Computed values

| compound | symmetry | system | functional | result | measured |
|---|---|---|---|---|---|
| orthorhombic Cd4SeSPo2 | Fmm2 | - | HSE | relative energy E_rel (reference: I-4 ordering) 20.39 meV/atom | - |
| monoclinic Ba2MnP2O8 | C2/m | +1.6% biaxial strain parallel to (001) | HISS | net magnetic moment μ 0.38 μB/atom | - |
| orthorhombic Sc2TaFe | Imm2 | - | GGA-PBEsol | compression modulus 110 GPa | - |
| Fe13Ge3 | Pm-3m | +1.5% uniaxial strain along [111] | GGA-PBEsol | cell length a 5.644 angstrom; density 8.719 g/cm3; average nearest-neighbor distance ⟨dNN⟩ 2.425 angstrom; smallest first-neighbour distance of iron 2.412 angstrom; distance from Fe to its farthest first-shell neighbor 2.494 angstrom; mean transverse strain ε_trans -0.292 % | unstrained Fe13Ge3 (Pm-3m): a = 5.763 Å |